Calculated properties

| formula | case | theory | remark | result |
|---|---|---|---|---|
| Hf₀.₂₅Zr₀.₇₅O₂ with the monoclinic P21/c structure, Ca acceptors on 6.25% of the cation sublattice, O-site vacancies (3.12%) providing charge compensation | stress-free, one quasi-random Zr23Hf7Ca2O62 cell | HSE06 | - | direction-averaged clamped-strain static permittivity 18.5; lowest principal static dielectric constant at constant strain 15.8; intermediate principal value of the clamped static dielectric tensor 19.4; highest principal static relative permittivity at constant strain 20.3 |
| polar orthorhombic (Pca21) Hf₀.₅Zr₀.₅O₂ with Sr on 3.12% of the cation sites and Ta on 6.25% of the cation sites | stress-free, one quasi-random Zr15Hf14Ta2SrO64 cell | PBEsol | - | direction-averaged clamped-strain static permittivity 25.1; low-frequency dielectric constant along [100], the long axis, at constant strain 22.1; static relative permittivity ε_r along the b axis at constant strain 27.9; static dielectric constant parallel to the polarization axis c at constant strain 25.2 |
| cation–anion codoped Pca2₁ HfO₂ (V on 12.5% of cation sites, N on 6.25% of anion sites) | stress-free, one quasi-random Hf28V4O60N4 cell | r2SCAN | - | direction-averaged clamped-strain static permittivity 25.9; low-frequency dielectric constant along [100], the long axis, at constant strain 20.0; static relative permittivity ε_r along the b axis at constant strain 28.5; static dielectric constant parallel to the polarization axis c at constant strain 29.3 |
| SrZrO₃ (perovskite) with vacancy concentrations of 1/8 V_Sr and 1/8 V_O per formula unit | lowest arrangement found, stress-free, space group Pm, pseudocubic axes a ≤ b ≤ c, single domain at 0 K and fixed strain | LDA | the same calculation in r2SCAN+rVV10 missed its lab check | isotropic average of the static dielectric tensor 27.8; zero-frequency relative permittivity along a 28.1; total (electronic + ionic) dielectric constant along b 26.3; static permittivity ε_c 29.1 |
| polar orthorhombic (Pca21) Hf0.5Zr0.5O2 with Sr on 3.12% of the cation sites, compensating vacancies on 1.56% of the O sites and uncompensated vacancies on 3.12% of the O sites | stress-free, one quasi-random Zr16Hf15SrO61 cell | HSE06 | not checked against measurements | direction-averaged clamped-strain static permittivity 24.1; average high-frequency dielectric constant ε_∞ 4.84; low-frequency dielectric constant along [100], the long axis, at constant strain 21.7; static relative permittivity ε_r along the b axis at constant strain 25.0; static dielectric constant parallel to the polarization axis c at constant strain 25.6 |
| 16-formula-unit rock-salt MgO supercell with 2 Sc_Mg and 2 Li_Mg | lowest arrangement found, stress-free, space group C2/m, pseudocubic axes a ≤ b ≤ c, single domain at 0 K and fixed strain | LDA | the same calculation in r2SCAN+rVV10 missed its lab check; r2SCAN+rVV10 misses the rise in permittivity seen in real (Be,Mg)O films | isotropic average of the static dielectric tensor 11.8; zero-frequency relative permittivity along a 11.3; total (electronic + ionic) dielectric constant along b 12.0; static permittivity ε_c 12.0 |
| ZrO₂ with the monoclinic P21/c structure, Eu acceptors on 12.5% of the cation sublattice, O-site vacancies (3.12%) providing charge compensation | stress-free, one quasi-random Zr28Eu4O62 cell | PBEsol | - | direction-averaged clamped-strain static permittivity 20.6; lowest principal static dielectric constant at constant strain 17.7; intermediate principal value of the clamped static dielectric tensor 21.2; highest principal static relative permittivity at constant strain 23.0 |
| Hf₀.₅Zr₀.₅O₂ with the monoclinic P21/c structure, Li acceptors on 6.25% of the cation sublattice, O-site vacancies (4.69%) providing charge compensation | stress-free, one quasi-random Hf15Zr15Li2O61 cell | r2SCAN+rVV10 | - | direction-averaged clamped-strain static permittivity 17.6; lowest principal static dielectric constant at constant strain 15.3; intermediate principal value of the clamped static dielectric tensor 18.4; highest principal static relative permittivity at constant strain 19.1 |
| Ti-doped rock-salt MgO (1 Ti replacing Mg, 1 Mg vacancy, 16 formula units) | lowest arrangement found, stress-free, space group I4/mmm, pseudocubic axes a ≤ b ≤ c, single domain at 0 K and fixed strain | LDA | the same calculation in r2SCAN+rVV10 missed its lab check; r2SCAN+rVV10 misses the rise in permittivity seen in real (Be,Mg)O films | isotropic average of the static dielectric tensor 12.1; zero-frequency relative permittivity along a 12.9; total (electronic + ionic) dielectric constant along b 12.9; static permittivity ε_c 10.5 |
| polar orthorhombic (Pca21) ZrO2 with Al on 6.25% of the cation sites and compensating vacancies on 1.56% of the O sites, with the dopants filling adjacent cation planes in turn, normal to the polar phase's c axis | stress-free, Zr30Al2O63 cell | LDA | - | direction-averaged clamped-strain static permittivity 24.7; low-frequency dielectric constant along [100], the long axis, at constant strain 20.8; static relative permittivity ε_r along the b axis at constant strain 26.3; static dielectric constant parallel to the polarization axis c at constant strain 26.9 |
| defective anatase TiO₂ (12 f.u. cell, 4 Ti → Sb, 1 Ti vacancy) | lowest arrangement found, stress-free, space group P1, the ideal anatase cell's axes a ≤ b, single domain at 0 K and fixed strain | r2SCAN+rVV10 with PBEsol's Born charges and ε∞ | this method missed its lab check | isotropic average of the static dielectric tensor 20.1; zero-frequency relative permittivity along a 24.4; total (electronic + ionic) dielectric constant along b 20.3; static permittivity ε_c 15.7 |
| perovskite CaTiO₃:Nd,Al (3 Nd_Ca + 3 Al_Ti per 8 f.u.) | one quasi-random cell, stress-free, space group P1, pseudocubic axes a ≤ b ≤ c, single domain at 0 K and fixed strain | PBEsol | the same calculation in r2SCAN+rVV10 missed its lab check; the perovskite cell's tilts and polarity may come from its cation order; the cell is polar, so this may be a frozen ferroelectric's response; r2SCAN+rVV10 overestimates undoped CaTiO3's permittivity | isotropic average of the static dielectric tensor 59.5; zero-frequency relative permittivity along a 71.9; total (electronic + ionic) dielectric constant along b 65.4; static permittivity ε_c 41.2 |
| Y-doped rock-salt MgO (2 Y replacing Mg, 1 Mg vacancy, 16 formula units) | lowest arrangement found, stress-free, space group C2, pseudocubic axes a ≤ b ≤ c, single domain at 0 K and fixed strain | PBEsol | the same calculation in r2SCAN+rVV10 missed its lab check; r2SCAN+rVV10 misses the rise in permittivity seen in real (Be,Mg)O films | isotropic average of the static dielectric tensor 13.7; zero-frequency relative permittivity along a 12.2; total (electronic + ionic) dielectric constant along b 14.5; static permittivity ε_c 14.5 |
| Sr-doped m-Hf₀.₅Zr₀.₅O₂ (space group P21/c), 3.12 cat.% Sr, with 1.56% compensating and 1.56% uncompensated vacancies on the O sites | stress-free, one quasi-random Zr16Hf15SrO62 cell | HSE06 | not checked against measurements | direction-averaged clamped-strain static permittivity 18.4; average high-frequency dielectric constant ε_∞ 4.50; lowest principal static dielectric constant at constant strain 15.5; intermediate principal value of the clamped static dielectric tensor 19.1; highest principal static relative permittivity at constant strain 20.5 |
| P21/c monoclinic phase of HfO₂ with Mg dopants on 3.12% of cation sites and W co-dopants on 3.12% | stress-free, one quasi-random Hf30MgWO64 cell | LDA | - | direction-averaged clamped-strain static permittivity 18.0; lowest principal static dielectric constant at constant strain 14.6; intermediate principal value of the clamped static dielectric tensor 18.7; highest principal static relative permittivity at constant strain 20.6 |
| tetragonal (P42/nmc) HfO2 with Sc on 12.5% of the cation sites and Mo on 6.25% of the cation sites | stress-free, one quasi-random Hf26Sc4Mo2O64 cell | PBEsol | the same calculation in r2SCAN+rVV10 missed its lab check; the tetragonal cell is distorted, and is tetragonal only on average | direction-averaged clamped-strain static permittivity 33.0; lowest principal static dielectric constant at constant strain 23.4; intermediate principal value of the clamped static dielectric tensor 34.4; highest principal static relative permittivity at constant strain 41.1 |
| perovskite SrTiO3 with 1 In for Ti and 1 Nb for Ti in 8 formula units | lowest arrangement found, stress-free, space group P1, pseudocubic axes a ≤ b ≤ c, single domain at 0 K and fixed strain | PBEsol | the same calculation in r2SCAN+rVV10 missed its lab check; a very soft mode makes the permittivity uncertain along one axis; functionals disagree over twofold along one direction; the cell is polar, so this may be a frozen ferroelectric's response; omits the quantum motion that keeps real SrTiO3 non-polar | isotropic average of the static dielectric tensor 118; zero-frequency relative permittivity along a 149; total (electronic + ionic) dielectric constant along b 144; static permittivity ε_c 61.2 |
| Ti-substituted Pca2₁ Hf₀.₅Zr₀.₅O₂, 12.5% of cation sites | (001) film at -2% biaxial strain, one quasi-random Hf14Zr14Ti4O64 cell | r2SCAN+rVV10 | not checked against measurements | direction-averaged clamped-strain static permittivity 24.6; static dielectric constant normal to the film at fixed strain 26.5; average high-frequency dielectric constant ε_∞ 5.17; low-frequency dielectric constant along [100], the long axis, at constant strain 21.7; static relative permittivity ε_r along the b axis at constant strain 25.6; static dielectric constant parallel to the polarization axis c at constant strain 26.5 |
| rutile-type TiO₂–GeO₂ superlattice with (101) interfaces | 2 and 2 cation planes in turn, stress-free, space group P21/c, the ideal rutile cell's axes, single domain at 0 K and fixed strain | PBEsol | the same calculation in r2SCAN+rVV10 missed its lab check; undoped rutile TiO2 comes out much too soft | isotropic average of the static dielectric tensor 31.1; out-of-plane static dielectric constant 25.3; zero-frequency relative permittivity along a 29.4; total (electronic + ionic) dielectric constant along b 39.2; static permittivity ε_c 24.9 |
| polar orthorhombic (Pca21) ZrO₂ with Y on 12.5% of the cation sites and compensating vacancies on 3.12% of the O sites | (001) film at 0% biaxial strain, one quasi-random Zr28Y4O62 cell | LDA | not checked against measurements; a more distorted form of the stress-free polar phase is lower | direction-averaged clamped-strain static permittivity 28.2; static dielectric constant normal to the film at fixed strain 38.3; average high-frequency dielectric constant ε_∞ 5.27; low-frequency dielectric constant along [100], the long axis, at constant strain 20.6; static relative permittivity ε_r along the b axis at constant strain 25.7; static dielectric constant parallel to the polarization axis c at constant strain 38.3 |
| perovskite SrZrO3 with 1 Ta for Zr and 1 N for O in 8 formula units | lowest arrangement found, stress-free, space group P1, pseudocubic axes a ≤ b ≤ c, single domain at 0 K and fixed strain | PBEsol | the same calculation in r2SCAN+rVV10 missed its lab check; the cell is polar, so this may be a frozen ferroelectric's response | isotropic average of the static dielectric tensor 41.5; zero-frequency relative permittivity along a 43.7; total (electronic + ionic) dielectric constant along b 41.1; static permittivity ε_c 39.7 |
| polar orthorhombic (Pca21) Hf0.75Zr0.25O2 with Si on 6.25% of the cation sites | stress-free, one quasi-random Hf23Zr7Si2O64 cell | r2SCAN | - | direction-averaged clamped-strain static permittivity 25.8; low-frequency dielectric constant along [100], the long axis, at constant strain 19.2; static relative permittivity ε_r along the b axis at constant strain 28.4; static dielectric constant parallel to the polarization axis c at constant strain 29.9 |
| tetragonal (P42/nmc) HfO2 with La on 6.25% of the cation sites and compensating vacancies on 1.56% of the O sites, with the dopants filling adjacent cation planes in turn, normal to the polar phase's b axis | stress-free, Hf30La2O63 cell | LDA | the same calculation in r2SCAN+rVV10 missed its lab check; the tetragonal cell is distorted, and is tetragonal only on average | direction-averaged clamped-strain static permittivity 28.8; lowest principal static dielectric constant at constant strain 25.6; intermediate principal value of the clamped static dielectric tensor 28.9; highest principal static relative permittivity at constant strain 32.0 |
| Y-doped tetragonal (P42/nmc) HfO₂ with Y on 12.5% of cation sites and compensating vacancies on 3.12% of O sites | clamped to the polar phase's (001) plane at +2% biaxial strain, in its own lowest orientation, one quasi-random Hf28Y4O62 cell | r2SCAN | the same calculation in r2SCAN+rVV10 missed its lab check; the tetragonal cell is distorted, and is tetragonal only on average | direction-averaged clamped-strain static permittivity 23.0; static permittivity normal to the film at fixed strain, with its fourfold axis in the film's plane 24.4; lowest principal static dielectric constant at constant strain 18.3; intermediate principal value of the clamped static dielectric tensor 23.9; highest principal static relative permittivity at constant strain 26.7 |
| Hf₀.₅Zr₀.₅O₂, tetragonal, S.G. P42/nmc, N on 3.12% of anion sites, compensating O vacancies on 1.56% of O sites | clamped to the polar phase's (001) plane at -2% biaxial strain, in its own lowest orientation, one quasi-random Hf16Zr16O61N2 cell | LDA | the same calculation in r2SCAN+rVV10 missed its lab check | direction-averaged clamped-strain static permittivity 35.7; static permittivity normal to the film at fixed strain, with its fourfold axis in the film's plane 46.1; lowest principal static dielectric constant at constant strain 20.6; intermediate principal value of the clamped static dielectric tensor 38.7; highest principal static relative permittivity at constant strain 47.7 |
| polar orthorhombic (Pca21) HfO₂ with Lu on 6.25% of the cation sites and compensating vacancies on 1.56% of the O sites | (001) film at +2% biaxial strain, one quasi-random Hf30Lu2O63 cell | LDA | not checked against measurements | direction-averaged clamped-strain static permittivity 22.8; static dielectric constant normal to the film at fixed strain 22.6; average high-frequency dielectric constant ε_∞ 5.09; low-frequency dielectric constant along [100], the long axis, at constant strain 20.2; static relative permittivity ε_r along the b axis at constant strain 25.6; static dielectric constant parallel to the polarization axis c at constant strain 22.6 |
| Al,Sc-codoped m-HfO₂ (P21/c), 3.12% Al and 3.12% Sc per cation site, compensating V_O on 1.56% of O sites | stress-free, one quasi-random Hf30AlScO63 cell | r2SCAN | - | direction-averaged clamped-strain static permittivity 17.6; lowest principal static dielectric constant at constant strain 15.1; intermediate principal value of the clamped static dielectric tensor 18.5; highest principal static relative permittivity at constant strain 19.3 |
| polar orthorhombic (Pca21) HfO2 with Al on 3.12% of the cation sites, Y on 3.12% of the cation sites and compensating vacancies on 1.56% of the O sites | stress-free, one quasi-random Hf30AlYO63 cell | HSE06 | - | direction-averaged clamped-strain static permittivity 21.0; low-frequency dielectric constant along [100], the long axis, at constant strain 18.0; static relative permittivity ε_r along the b axis at constant strain 22.6; static dielectric constant parallel to the polarization axis c at constant strain 22.6 |